Al3PAs2 in Imm2; DFT-PBEsol; volume per atom: 22.1 A^3/atom
monoclinic NiAu5 in C2/m, no. 12; EAM (force field) (remark: doubtful: it relaxed to a cell whose proportions differ from the given one's by over 8%); volume per atom: 16.1 A^3/atom
ZrMnIrSi in F-43m; DFT-PBEsol; volume per atom: 14.1 A^3/atom
CsBrClF in P63mc; DFT-HSE06; volume per atom: 39.6 A^3/atom
monoclinic Co2Ni4Cu3Pt in C2, no. 5; PET-OMat-S (machine-learned potential); volume per atom: 11.6 A^3/atom
Ca3Ni4In4 in I-43m; DFT-r2SCAN; volume per atom: 21.1 A^3/atom
monoclinic Ga2Al2BP5 in Cm, no. 8; DFT-r2SCAN; volume per atom: 18.4 A^3/atom
rhombohedral W6Ag in R-3, no. 148; PET-OMAD-S (machine-learned potential); volume per atom: 15.8 A^3/atom